Simulation summary

Within HSE06 band edges on the r2SCAN+rVV10 line-up, a tetragonal P42/nmc ZrO2 (100) film sandwiched between W(110) electrodes under short-circuit conditions (8 cation planes thick, clamped to the polar phase's lattice, pseudocubic indices, fourfold axis in the plane along the polar phase's long axis, bcc W strained to fit the film, abrupt single-domain model) (remark: this method missed its lab check) is found to have a two-interface average electron barrier Φe of 1.33 eV and a mean VBO of the two electrode interfaces (EF − EV) of 4.44 eV.

a shorted PbTiO3 FeCAP (P4mm phase, (001) orientation) with VO2-terminated SrVO3(001) on both sides (17 cation planes with PbO outermost, SrVO3 (Pm-3m perovskite) strained to the film's in-plane cell, sharp-interface monodomain model) was studied in spin-polarized r2SCAN+rVV10 on geometries relaxed without spin (remark: the same calculation in HSE06 missed its lab check; carriers spilled into the film in r2SCAN+rVV10, so barriers and fields reflect a pinned band edge, not the interface), where its electron barrier height for polarization directed away from the interface equals 0.81 eV, its electron Schottky barrier height with polarization pointing toward the interface equals -0.45 eV, its φBp at the interface where P points from the electrode into the film equals 1.18 eV and its EF − EV at the interface that the polarisation points towards equals 2.44 eV.

Within PBEsol with a finer k-mesh on r2SCAN+rVV10 geometries, a shorted PbTiO3 FeCAP (P4mm phase, (001) orientation) with SrO-terminated SrRuO3(001) on both sides (tFE = 17 cation layers, TiO2-terminated, film strain εxx = εyy = -3%, cubic perovskite SrRuO3 strained to the FE lattice, sharp interfaces, single domain) (remark: the same calculation in HSE06 missed its lab check; sensitive to spin; carriers spilled into the film in r2SCAN+rVV10, so barriers and fields reflect a pinned band edge, not the interface) is found to have an electron barrier height for polarization directed away from the interface of 1.76 eV, an electron Schottky barrier height with polarization pointing toward the interface of -0.49 eV, a φBp at the interface where P points from the electrode into the film of -0.09 eV and an EF − EV at the interface that the polarisation points towards of 2.16 eV.

the short-circuited ZrN(111)/wz-Al0.67Sc0.33N(0001)/ZrN(111) heterostructure with each electrode terminated by its N plane (8 cation layers, ordered alloy whose minority cations form zigzag chains, rocksalt ZrN pseudomorphic to the film, single ferroelectric domain, abrupt junctions) was studied in LDA on r2SCAN+rVV10 geometries (remark: the same calculation in HSE06 missed its lab check; an electrode reconstructed), where its electron barrier height for polarization directed away from the interface equals 1.74 eV, its electron Schottky barrier height with polarization pointing toward the interface equals 1.04 eV, its φBp at the interface where P points from the electrode into the film equals 0.86 eV and its EF − EV at the interface that the polarisation points towards equals 1.56 eV.

Within TASK on r2SCAN+rVV10 geometries, a shorted capacitor of polar (Pca21) ZrO2 (001) between C-ended TaC(111) electrodes (8 cation planes thick, rock-salt TaC strained to fit the film, abrupt single-domain model, polarization counted from cubic fluorite) (remark: the same calculation in HSE06 missed its lab check; an electrode reconstructed) is found to have an electron barrier height for polarization directed away from the interface of 2.37 eV, an electron Schottky barrier height with polarization pointing toward the interface of 2.40 eV, a φBp at the interface where P points from the electrode into the film of 2.80 eV and an EF − EV at the interface that the polarisation points towards of 2.77 eV.

Within HSE06 band edges on the r2SCAN+rVV10 line-up, the Al(111)/w-Al0.67Sc0.33N(0001)/Al(111) capacitor in short circuit (8 cation planes thick, ordered alloy with zigzag chains of the rarer cation, fcc Al strained to fit the film, abrupt single-domain model, with 2/3 N added for each outermost cation at its top interface, polarized away from the top interface) (remark: this method missed its lab check; an electrode reconstructed) is found to have an electron barrier height for polarization directed away from the interface of 1.30 eV, an electron Schottky barrier height with polarization pointing toward the interface of 1.39 eV, a φBp at the interface where P points from the electrode into the film of 2.90 eV and an EF − EV at the interface that the polarisation points towards of 2.81 eV.

Within TASK on r2SCAN+rVV10 geometries, a ferroelectric o-phase (Pca21) ZrO2 (001) layer between two grounded Pd (111) contacts (single-domain film of 8 cation layers, sharp interfaces, fcc Pd electrodes strained to the film lattice, P relative to cubic fluorite) (remark: the same calculation in HSE06 missed its lab check; the electrode is strained by up to 5.9%) is found to have an electron barrier height for polarization directed away from the interface of 2.68 eV, an electron Schottky barrier height with polarization pointing toward the interface of 3.04 eV, a φBp at the interface where P points from the electrode into the film of 2.42 eV and an EF − EV at the interface that the polarisation points towards of 2.06 eV.

Within PBEsol with a finer k-mesh on r2SCAN+rVV10 geometries, a shorted capacitor of wurtzite AlN (0001) between SrO-ended SrMoO3(001) electrodes (8 cation planes thick, cubic perovskite SrMoO3 strained to fit the film, single domain) (remark: the same calculation in HSE06 missed its lab check; an electrode reconstructed; an interface reacted; sensitive to spin) is found to have an electron barrier height for polarization directed away from the interface of 3.47 eV, an electron Schottky barrier height with polarization pointing toward the interface of 0.29 eV, a φBp at the interface where P points from the electrode into the film of 0.62 eV and an EF − EV at the interface that the polarisation points towards of 3.80 eV.